Calculated properties

Crystal	Case	Theory	Remark	Result
elementary step Ir(CH2CHCH2)(CO)3* → Ir(CH2CHCH)(CO)3* + H* on NH-covered Ir(111) with 5.6 preadsorbed NH per nm²	1.61 nm² surface supercell	harmonic transition-state theory on r2SCAN+rVV10//rev-vdW-DF2	the same calculation in rev-vdW-DF2 missed its lab check on clean surfaces' barriers; a bond is so stretched that an adsorbate may be little more than its pieces; a ligand is bound by another atom than usual; the layer rearranges into a higher form than its reference, and a lower one may exist; an adsorbed state may be short-lived; the layer has a lower arrangement that the search missed; the barrier may be far too high, as the path may not begin at the reactant's lowest pose; the search may have missed a lower arrangement of the layer; may be too fast, as any rise to the separated fragments isn't counted	log10 of the forward rate constant in s⁻¹ (200 °C) 6.7; log10 of the forward rate constant in s⁻¹ (300 °C) 7.9; log10 of the forward rate constant in s⁻¹ (400 °C) 8.7
reaction Mo(CH2CHCH2)Cp(CO)2* → Mo(CH2CHCH2)Cp(CO)* + CO* on Mo(110) precovered with 4.6 NH per nm²	1.75 nm² surface supercell	harmonic transition-state theory on r2SCAN+rVV10//rev-vdW-DF2	the same calculation in rev-vdW-DF2 missed its lab check on clean surfaces' barriers; the barrier may be too high, as the path starts above the reactants' lowest state; may be too fast, as any rise to the separated fragments isn't counted	log10 of the forward rate constant in s⁻¹ (200 °C) 5.1; log10 of the forward rate constant in s⁻¹ (300 °C) 6.5; log10 of the forward rate constant in s⁻¹ (400 °C) 7.5; log10 of the reaction probability per collision from the gas (300 °C, if the layer doesn't block it) 0.0
reaction Rh(CH2CHCHCH2)(Cp)* → Rh(CH2CHCHCH2)* + (Cp)* on Rh(211) precovered with 7.9 O per nm²	1.78 nm² surface supercell	harmonic transition-state theory on RPBE//rev-vdW-DF2	the layer rearranges into a higher form than its reference, and a lower one may exist; the saddle is mainly another motion than the bond's breaking; may be too fast, as any rise to the separated fragments isn't counted; the reactant is unbound in this method, so this means little	log10 of the forward rate constant in s⁻¹ (200 °C) 9.1; log10 of the forward rate constant in s⁻¹ (300 °C) 9.8; log10 of the forward rate constant in s⁻¹ (400 °C) 10.3
formation of 2 NH2* from N2H4* on Ru(0001) at a precoverage of 2.0 CH2CHCHCH2 nm⁻²	1.02 nm² surface supercell	harmonic transition-state theory on r2SCAN+rVV10//rev-vdW-DF2	the same calculation in rev-vdW-DF2 missed its lab check on clean surfaces' barriers	log10 of the forward rate constant in s⁻¹ (200 °C) 8.8; log10 of the forward rate constant in s⁻¹ (300 °C) 9.6; log10 of the forward rate constant in s⁻¹ (400 °C) 10.1; log10 of the backward rate constant in s⁻¹ (300 °C, per site at unit coverages) -9.2
decomposition of surface-bound CH3OH to surface-bound CH2OH and H on Si-terminated ZrSi2(021) (c < a < b)	-	harmonic transition-state theory on optB88-vdW//rev-vdW-DF2	the same calculation in rev-vdW-DF2 missed its lab check on barriers	log10 of the forward rate constant in s⁻¹ (200 °C) -2.6; log10 of the forward rate constant in s⁻¹ (300 °C) -0.1; log10 of the forward rate constant in s⁻¹ (400 °C) 1.7; log10 of the backward rate constant in s⁻¹ (300 °C, per site at unit coverages) -5.6; log10 of the reaction probability per collision from the gas (300 °C) -9.9
the reaction CH2CC* → CHCC* + H* on Co/Si-terminated CoSi2(110)	-	harmonic transition-state theory on rev-vdW-DF2	this method missed its lab check on barriers	log10 of the forward rate constant in s⁻¹ (200 °C) 7.3; log10 of the forward rate constant in s⁻¹ (300 °C) 8.4; log10 of the forward rate constant in s⁻¹ (400 °C) 9.1; log10 of the backward rate constant in s⁻¹ (300 °C, per site at unit coverages) 7.5
CH3CCHC(CH2)O(ads) → CH3CCHCCH2(ads) + O(ads) on Al/Cu-terminated θ-CuAl2(101)	-	harmonic transition-state theory on RPBE//rev-vdW-DF2	-	log10 of the forward rate constant in s⁻¹ (200 °C) 5.8; log10 of the forward rate constant in s⁻¹ (300 °C) 7.1; log10 of the forward rate constant in s⁻¹ (400 °C) 8.0; log10 of the backward rate constant in s⁻¹ (300 °C, per site at unit coverages) 0.3
the reaction Ru(chd)(CO)3* → Ru(cyclo[CH2CHCHCHCHCH])(CO)3* + H* on Al-terminated RuAl(100) precovered with 6.2 CH3 per nm²	1.61 nm² cell, chd: 1,3-cyclohexadiene	harmonic transition-state theory on optB88-vdW//rev-vdW-DF2	the same calculation in rev-vdW-DF2 missed its lab check on clean surfaces' barriers; the barrier may be too high, as the path starts above the reactants' lowest state; may be too fast, as any rise to the separated fragments isn't counted	log10 of the forward rate constant in s⁻¹ (200 °C) -12.8; log10 of the forward rate constant in s⁻¹ (300 °C) -8.7; log10 of the forward rate constant in s⁻¹ (400 °C) -5.8; log10 of the reaction probability per collision from the gas (300 °C, if the layer doesn't block it) -19.9
dissociation of adsorbed AlI2 into AlI* and I* on Al-terminated Ni2Al3(10-11)	-	harmonic transition-state theory on rev-vdW-DF2	this method missed its lab check on barriers	log10 of the forward rate constant in s⁻¹ (200 °C) 10.9; log10 of the forward rate constant in s⁻¹ (300 °C) 11.1; log10 of the forward rate constant in s⁻¹ (400 °C) 11.3; log10 of the backward rate constant in s⁻¹ (300 °C, per site at unit coverages) 6.3
loss of one O atom from adsorbed OOH to the Pt(111) surface, leaving OH* and O*	-	harmonic transition-state theory on RPBE//rev-vdW-DF2	no saddle was found on the path	log10 of the forward rate constant in s⁻¹ (200 °C) 12.9; log10 of the forward rate constant in s⁻¹ (300 °C) 13.0; log10 of the forward rate constant in s⁻¹ (400 °C) 13.1; log10 of the backward rate constant in s⁻¹ (300 °C, per site at unit coverages) -0.2
reaction Hf(N(CH3)2)3(NH2)(Cp)* → Hf(HN(CH3)2)(N(CH3)2)2Cp(NH)* on Hf/N-terminated HfN(100)	-	harmonic transition-state theory on rev-vdW-DF2	this method missed its lab check on barriers; a much lower path may exist	log10 of the forward rate constant in s⁻¹ (200 °C) -4.8; log10 of the forward rate constant in s⁻¹ (300 °C) -1.5; log10 of the forward rate constant in s⁻¹ (400 °C) 0.8; log10 of the backward rate constant in s⁻¹ (300 °C) -2.1
dissociation of adsorbed CH3C(O)CHCCH2 to adsorbed CH3C(O)CHCCH and H on Sc/Si-terminated ScSi(010) (unit cell with c < a < b)	-	harmonic transition-state theory on optB88-vdW//rev-vdW-DF2	the same calculation in rev-vdW-DF2 missed its lab check on barriers	log10 of the forward rate constant in s⁻¹ (200 °C) 4.7; log10 of the forward rate constant in s⁻¹ (300 °C) 6.2; log10 of the forward rate constant in s⁻¹ (400 °C) 7.2; log10 of the backward rate constant in s⁻¹ (300 °C, per site at unit coverages) 5.0; log10 of the reaction probability per collision from the gas (300 °C) 0.0
the reaction Rh(CH2CHCH2)(CO)2* + H* → Rh(CO)2* + CH3CHCH2* on Si-terminated MnP-type RhSi(011) (axes b < a < c) precovered with 12.6 H per nm²	1.58 nm² cell	harmonic transition-state theory on rev-vdW-DF2	this method missed its lab check on clean surfaces' barriers; the layer rearranges into a higher form than its reference, and a lower one may exist; the barrier may be too low, as DFT didn't follow the whole path; DFT didn't follow the whole path; may be too fast, as any rise to the separated fragments isn't counted	log10 of the forward rate constant in s⁻¹ (200 °C, per site at unit coverages) 2.6; log10 of the forward rate constant in s⁻¹ (300 °C, per site at unit coverages) 4.5; log10 of the forward rate constant in s⁻¹ (400 °C, per site at unit coverages) 5.9
the reaction SiCl2N(C(CH3)(NCH3))(CH3)* → SiClN(C(CH3)(NCH3))(CH3)* + Cl* on Ni/Si-terminated NiSi(010) (axes b < a < c)	-	harmonic transition-state theory on optB88-vdW//rev-vdW-DF2	the same calculation in rev-vdW-DF2 missed its lab check on barriers	log10 of the forward rate constant in s⁻¹ (200 °C) 11.4; log10 of the forward rate constant in s⁻¹ (300 °C) 11.7; log10 of the forward rate constant in s⁻¹ (400 °C) 11.8; log10 of the backward rate constant in s⁻¹ (300 °C, per site at unit coverages) 8.0
elementary step Ta(CH3OH)(CH3O)4(NH2)(ad) → Ta(CH3O)4(NH2)(ad) + CH3OH(ad) on ε-TaN(10-11) terminated by N atoms	-	harmonic transition-state theory on optB88-vdW//rev-vdW-DF2	the same calculation in rev-vdW-DF2 missed its lab check on barriers	log10 of the forward rate constant in s⁻¹ (200 °C) 9.2; log10 of the forward rate constant in s⁻¹ (300 °C) 9.7; log10 of the forward rate constant in s⁻¹ (400 °C) 10.0
Al(N(CH3)2)2(a) + ZrF4(a) → Al(N(CH3)2)2F(a) + ZrF3(a) on Al-terminated D023-ZrAl3 (110)	-	harmonic transition-state theory on optB88-vdW//rev-vdW-DF2	the same calculation in rev-vdW-DF2 missed its lab check on barriers	log10 of the forward rate constant in s⁻¹ (200 °C, per site at unit coverages) 4.3; log10 of the forward rate constant in s⁻¹ (300 °C, per site at unit coverages) 5.8; log10 of the forward rate constant in s⁻¹ (400 °C, per site at unit coverages) 6.9; log10 of the backward rate constant in s⁻¹ (300 °C, per site at unit coverages) 9.1
*SiClI2 → *SiI2 + *Cl on the Si/Ti-terminated Ti5Si3(0001) facet	-	harmonic transition-state theory on optB88-vdW//rev-vdW-DF2	the same calculation in rev-vdW-DF2 missed its lab check on barriers; the program warned about an electronic state; an earlier saddle may be higher; further bonds break past the saddle	log10 of the forward rate constant in s⁻¹ (200 °C) 11.5; log10 of the forward rate constant in s⁻¹ (300 °C) 11.8; log10 of the forward rate constant in s⁻¹ (400 °C) 11.9; log10 of the backward rate constant in s⁻¹ (300 °C, per site at unit coverages) -1.1
surface reaction MoF6* + SiCl3* → MoF5* + SiCl3F* on the mixed Mo/Si-terminated (110) surface of tetragonal MoSi2	-	harmonic transition-state theory on rev-vdW-DF2	this method missed its lab check on barriers; DFT didn't follow the whole path	log10 of the forward rate constant in s⁻¹ (200 °C, per site at unit coverages) 6.4; log10 of the forward rate constant in s⁻¹ (300 °C, per site at unit coverages) 7.5; log10 of the forward rate constant in s⁻¹ (400 °C, per site at unit coverages) 8.3; log10 of the backward rate constant in s⁻¹ (300 °C, per site at unit coverages) -10.4
dissociation of adsorbed SiFI3 into SiI3* and F* on Si-terminated Mo5Si3(110)	-	harmonic transition-state theory on r2SCAN+rVV10//rev-vdW-DF2	the same calculation in rev-vdW-DF2 missed its lab check on barriers; the path may rise further; only an estimate, as no saddle converged; further bonds break past the saddle	log10 of the forward rate constant in s⁻¹ (200 °C) 11.8; log10 of the forward rate constant in s⁻¹ (300 °C) 11.9; log10 of the forward rate constant in s⁻¹ (400 °C) 11.9; log10 of the backward rate constant in s⁻¹ (300 °C, per site at unit coverages) 3.1; log10 of the reaction probability per collision from the gas (300 °C) 0.0
the reaction Ni(EtCp)2* → Ni(EtCp)* + (EtCp)* on Al/Ni-terminated NiAl(110) precovered with 21.9 Ni per nm²	1.64 nm² cell	harmonic transition-state theory on RPBE//rev-vdW-DF2	the program warned about an electronic state; may include the slab's own magnetism; the path may rise further; only an estimate, as no saddle converged; may be too fast, as any rise to the separated fragments isn't counted	log10 of the forward rate constant in s⁻¹ (200 °C) -2.2; log10 of the forward rate constant in s⁻¹ (300 °C) 0.4; log10 of the forward rate constant in s⁻¹ (400 °C) 2.2